{"compound": "(100)-oriented ScAuAg surface", "space_group": "P4/nmm, #129", "system": "8.8 Å film", "method": "PET-OMat-S (machine-learned potential)", "surface energy [J/m²]": 1.4}
{"compound": "(110)-oriented Y₄RhNi surface", "space_group": "C2/c, #15", "system": "12.4 Å film", "method": "r2SCAN", "surface energy [J/m²]": 1.0}